With r2SCANh, we obtain for the zinc telluride ZnTe (P6422) (+4.5% shear strain between [0001] and [1-100]) a calculated minimum direct energy gap of 1.542 eV, a total energy per atom referenced to zero strain of 5.301 meV atom⁻¹ and a shear component of the stress tensor of 1.457 GPa. In experiments on unstrained ZnTe (cubic, F-43m), the band gap is 2.25 eV (300 K).